DFT results

[r2SCAN+rVV10] P4S10 (space group P-1): rigidity modulus = 5.8 GPa, E = 14.7 GPa, Poisson's ratio = 0.26, volumetric mass density = 2.11 g/cm³, bulk modulus = 10.2 GPa, A^U = 1.3 [experiment: density 2.03 g/cm³ (298 K)]
[r²SCAN] ScNbRuRh (space group F-43m, No. 216): CIE 1976 lightness = 76, a* (CIELAB colour) = 1, CIE 1976 b* coordinate = 1, CIELAB chroma = 1
[r²SCAN] ScAm(BO3)2 (space group R-3): EFG tensor eigenvalue Vzz for Sc = -1.74 ×10²¹ V/m², η of the EFG at Sc = 0.14, absolute value of eQV_zz/h at the scandium nucleus = 9.24 MHz, highest ν_NQR(Sc) = 1.98 MHz, EFG tensor eigenvalue Vzz for B = 2.72 ×10²¹ V/m², η of the EFG at B = 0.01
[r2SCAN+U] Rb3BaPu2O9 (space group Cm): spin splitting between the valence band edges = 0.69 eV, energy separation between the spin-up and spin-down conduction band minima = 0.09 eV
[r2SCAN+U+rVV10] RbPbTiCl6 (space group P1, No. 1): size of the spin moment per titanium atom with spin-orbit interaction included = 0.81 Bohr magnetons, net spin moment with SOC = 1.00 μB per formula unit
[r2SCAN+rVV10] GaSbCl6 (space group P21/c, No. 14): computed energy band gap = 4.1 eV
[r²SCAN] Ag2Au3In (space group Pmmn, No. 59): interband part of Im ε(ω) at a photon energy of 3 eV = 5.8, interband part of Im ε(ω) at a photon energy of 5 eV = 4.1
[r²SCAN] Li2PuAu2Sb2 (space group R-3m, No. 166): N(EF) including spin-orbit coupling = 0.39 per eV per atom